First-principles data

Compound & Theory & Remark & Result \\
\hline
a single Fe adatom on bare RuAl(110) & transition-state theory on RPBE with rev-vdW-DF2's prefactor & the same calculation in r2SCAN+rVV10 missed its lab check on barriers & adatom hop rate per path along the easy diffusion direction at 25 °C 0.72 s⁻¹; adatom hop rate per path along the easy diffusion direction at 100 °C 250 s⁻¹; adatom hop rate per path along the easy diffusion direction at 250 °C 200000 s⁻¹; adatom hop rate per path along the easy diffusion direction at 400 °C 8.2e+06 s⁻¹ \\
single sulfur atom on the (110) face of tantalum & transition-state theory on RPBE with r2SCAN+rVV10's prefactor & the same calculation in r2SCAN+rVV10 missed its lab check on barriers & adatom hop rate per path along the easy diffusion direction at 25 °C 76 s⁻¹; adatom hop rate per path along the easy diffusion direction at 100 °C 10000 s⁻¹; adatom hop rate per path along the easy diffusion direction at 250 °C 2.9e+06 s⁻¹; adatom hop rate per path along the easy diffusion direction at 400 °C 6.5e+07 s⁻¹ \\
a single Sn adatom on monolayer 1T-PtSe2 & transition-state theory on r2SCAN+rVV10 & this method missed its lab check on barriers; relaxed in another spin state, of nearly the same energy; may depend on the cell and k-mesh & adatom hop rate per path along the easy diffusion direction at 25 °C 6e+10 s⁻¹ \\
a single Na adatom on Si(111), with one F on each top Si atom & transition-state theory on rev-vdW-DF2 with r2SCAN+rVV10's prefactor & the same calculation in r2SCAN+rVV10 missed its lab check on barriers; an idealized termination & adatom hop rate per path along the easy diffusion direction at 25 °C 3.3e+09 s⁻¹; adatom hop rate per path along the easy diffusion direction at 100 °C 1.3e+10 s⁻¹; adatom hop rate per path along the easy diffusion direction at 250 °C 6.6e+10 s⁻¹; adatom hop rate per path along the easy diffusion direction at 400 °C 1.6e+11 s⁻¹ \\
In/H/Ge(100)-(2×1) (single In adatom, one H per dimer atom) & transition-state theory on HSE06//r2SCAN+rVV10 with r2SCAN+rVV10's prefactor & the same calculation in r2SCAN+rVV10 missed its lab check on barriers; may depend on the cell and k-mesh & adatom hop rate per path along the easy diffusion direction at 25 °C 2.2e+08 s⁻¹; adatom hop rate per path along the easy diffusion direction at 100 °C 1.1e+09 s⁻¹; adatom hop rate per path along the easy diffusion direction at 250 °C 7.3e+09 s⁻¹; adatom hop rate per path along the easy diffusion direction at 400 °C 2e+10 s⁻¹ \\
single adatom of Ti on a one-layer-thick WSe$_{2}$ sheet & transition-state theory on PBEsol with r2SCAN+rVV10's prefactor & the same calculation in r2SCAN+rVV10 missed its lab check on barriers; a closer site of lower spin may have been missed & adatom hop rate per path along the easy diffusion direction at 25 °C 4400 s⁻¹; adatom hop rate per path along the easy diffusion direction at 100 °C 340000 s⁻¹; adatom hop rate per path along the easy diffusion direction at 250 °C 4.9e+07 s⁻¹; adatom hop rate per path along the easy diffusion direction at 400 °C 7.7e+08 s⁻¹ \\
single adatom of Ir on a one-layer-thick MoS$_{2}$ sheet & transition-state theory on rev-vdW-DF2 & the same calculation in r2SCAN+rVV10 missed its lab check on barriers; the prefactor is assumed, and may be tenfold off & adatom hop rate per path along the easy diffusion direction at 25 °C 8.1e-06 s⁻¹; adatom hop rate per path along the easy diffusion direction at 100 °C 0.040 s⁻¹; adatom hop rate per path along the easy diffusion direction at 250 °C 700 s⁻¹; adatom hop rate per path along the easy diffusion direction at 400 °C 170000 s⁻¹ \\
single W adatom on monolayer h-BN under 1.5% of biaxial tension & transition-state theory on HSE06//r2SCAN+rVV10 & the same calculation in r2SCAN+rVV10 missed its lab check on barriers; functionals disagree on its spin; the prefactor is assumed, and may be tenfold off; only a scale, as the barrier is under 3 kT & adatom hop rate per path along the easy diffusion direction at 25 °C 4.4e+12 s⁻¹; adatom hop rate per path along the easy diffusion direction at 100 °C 5.9e+12 s⁻¹; adatom hop rate per path along the easy diffusion direction at 250 °C 8.9e+12 s⁻¹; adatom hop rate per path along the easy diffusion direction at 400 °C 1.2e+13 s⁻¹ \\
a single Nb adatom on Ti(0001) & transition-state theory on PBEsol & the same calculation in r2SCAN+rVV10 missed its lab check on barriers; the program warned about an electronic state; functionals disagree on its spin; only a scale, as the barrier is under 3 kT & adatom hop rate per path along the easy diffusion direction at 25 °C 6.3e+11 s⁻¹; adatom hop rate per path along the easy diffusion direction at 100 °C 8.5e+11 s⁻¹; adatom hop rate per path along the easy diffusion direction at 250 °C 1.2e+12 s⁻¹; adatom hop rate per path along the easy diffusion direction at 400 °C 1.4e+12 s⁻¹ \\
a single Cl adatom on Ni(100) & transition-state theory on RPBE & the same calculation in r2SCAN+rVV10 missed its lab check on barriers; only a scale, as the barrier is under 3 kT & adatom hop rate per path along the easy diffusion direction at 250 °C 9.3e+10 s⁻¹; adatom hop rate per path along the easy diffusion direction at 400 °C 1.7e+11 s⁻¹ \\
individual Au adatom on Ag(111) at +1.5% (tensile) in-plane biaxial strain & transition-state theory on PBEsol with r2SCAN+rVV10's prefactor & not checked against measurements & adatom hop rate per path along the easy diffusion direction at 25 °C 3e+10 s⁻¹ \\
individual Ag adatom on Ir(111) at +1.5% (tensile) in-plane biaxial strain & transition-state theory on r2SCAN+rVV10 & not checked against measurements; the program warned about an electronic state & adatom hop rate per path along the easy diffusion direction at 25 °C 1.3e+10 s⁻¹; adatom hop rate per path along the easy diffusion direction at 100 °C 3.3e+10 s⁻¹ \\
single adatom of Pd on a one-layer-thick MoSe$_{2}$ sheet & transition-state theory on HSE06//r2SCAN+rVV10 with r2SCAN+rVV10's prefactor & the same calculation in r2SCAN+rVV10 missed its lab check on barriers & adatom hop rate per path along the easy diffusion direction at 25 °C 1.9e+07 s⁻¹; adatom hop rate per path along the easy diffusion direction at 100 °C 2.3e+08 s⁻¹; adatom hop rate per path along the easy diffusion direction at 250 °C 3.9e+09 s⁻¹; adatom hop rate per path along the easy diffusion direction at 400 °C 1.9e+10 s⁻¹ \\
a single H adatom on Pd(111) & transition-state theory on PBEsol & the same calculation in r2SCAN+rVV10 missed its lab check on barriers; only a scale, as the barrier is under 3 kT & adatom hop rate per path along the easy diffusion direction at 400 °C 8e+11 s⁻¹ \\
single manganese atom on the (0001) face of hafnium & transition-state theory on r2SCAN+rVV10 with PBEsol's prefactor & this method missed its lab check on barriers; the adatom is metastable, as it's lower once it enters or rearranges the surface; the slab's magnetism may be an artefact; only a scale, as the barrier is under 3 kT & adatom hop rate per path along the easy diffusion direction at 250 °C 1.1e+11 s⁻¹; adatom hop rate per path along the easy diffusion direction at 400 °C 2.1e+11 s⁻¹ \\
single phosphorus adatom supported on monolayer HfS$_{2}$ in the 1T phase & transition-state theory on PBEsol & the same calculation in r2SCAN+rVV10 missed its lab check on barriers; the prefactor is assumed, and may be tenfold off & adatom hop rate per path along the easy diffusion direction at 25 °C 1.2e+10 s⁻¹; adatom hop rate per path along the easy diffusion direction at 100 °C 5.2e+10 s⁻¹; adatom hop rate per path along the easy diffusion direction at 250 °C 3.1e+11 s⁻¹ \\